Calculated properties

| formula | space group | system | functional | remark | CBM effective mass [m0] | experimental value |
|---|---|---|---|---|---|---|
| tetragonal potassium tetrabromoplatinate | P4/mmm | +1% biaxial strain in the (001) plane | LAK | - | 0.68 | - |
| ScAlN2 | P-4m2 | -0.75% biaxial strain in the (100) plane | GLLB-SC | - | 0.68 | - |
| 3C-SiC | F-43m | +1% biaxial strain in the (001) plane | GFN1-xTB (tight binding) | doubtful: the result may have an error that comes from the set-up or the analysis | 0.44 | unstrained SiC (cubic, F-43m): electron mass = 0.345 m_e (average mass at X valley) |
| zinc-blende ZnS | F-43m | +1.6% biaxial strain in the (001) plane | r2SCAN | - | 0.19 | unstrained ZnS (cubic, F-43m): electron mass = 0.34 m_e |
| AlBN2 | R3m | -1.5% biaxial strain in the (0001) plane | MS2 | - | 0.41 | - |
| rock-salt barium monoselenide | Fm-3m | at 6 GPa | optB88-vdW | - | 0.34 | - |
| rock-salt SrS | Fm-3m | +2.4% uniaxial strain along [111], other dimensions held | LDA | - | 0.39 | - |
| zinc-blende boron monophosphide | F-43m | +1.5% biaxial strain in the (110) plane | r2SCAN | - | 0.31 | unstrained BP (zincblende, F-43m): electron mass = 0.67 m_e (300 K) |
| trigonal InAl2N3 | P3m1 | - | PBE | - | 0.19 | - |
| rock-salt magnesium sulphide | - | - | LAK | - | 0.36 | - |
| tetragonal BeZnS2 | P-4m2 | - | PW91 | - | 0.41 | - |
| InAlN2 | R3m | -3% biaxial strain in the (0001) plane | revPBE+D3(BJ) | - | 0.15 | - |